{"formula": "ordered In0.25Ga0.25Al0.5N", "sg": "I-4, tetragonal", "case": "+3% biaxial strain in the (001) plane", "xc": "r²SCAN", "remark": "without LO-TO splitting", "top optical phonon [cm⁻¹]": 703}
{"formula": "CuPt3", "sg": "Pmmm", "xc": "GGA-PBEsol", "remark": "without LO-TO splitting", "top optical phonon [cm⁻¹]": 205}
{"formula": "Ag-Al compound Ag8Al", "sg": "I4/mmm, tetragonal", "xc": "HSE", "remark": "without LO-TO splitting", "top optical phonon [cm⁻¹]": 183}
{"formula": "Y2SnSe (yttrium tin selenide)", "sg": "R-3m, rhombohedral", "xc": "GGA-PBEsol", "remark": "without LO-TO splitting", "top optical phonon [cm⁻¹]": 195}
{"formula": "Hf2CrMn3", "sg": "R-3m", "case": "+1.5% uniaxial strain along [1-100]", "xc": "MACE-MPA-0 (machine-learned potential)", "remark": "without LO-TO splitting", "top optical phonon [cm⁻¹]": 338}
{"formula": "La2Pd2O5", "sg": "P42/m", "xc": "r²SCAN", "remark": "without LO-TO splitting", "top optical phonon [cm⁻¹]": 564}
{"formula": "epsilon-Ag3Sn", "case": "+2% biaxial strain in the (001) plane", "xc": "MACE-MPA-0 (machine-learned potential)", "remark": "without LO-TO splitting", "top optical phonon [cm⁻¹]": 126}
{"formula": "ordered Mg0.4Cd0.4Hg0.2Te", "sg": "R3m, rhombohedral", "xc": "GGA-PBEsol", "remark": "without LO-TO splitting", "top optical phonon [cm⁻¹]": 269}